Simulation summary

Calculations on Cu on the Ni site at the (101) twin boundary in MnP-type NiSi (GB solute coverage = 0.99 atoms nm⁻²) with r2SCAN (remark: a lower structure may exist) yield a smallest distance between an copper atom and any silicon atom of 2.31 Å, a smallest distance between an copper atom and any nickel atom of 2.54 Å, a q_Bader(Cu solute) of -0.05 e and a dilation normal to the GB plane relative to the clean GB of 0.05 Å.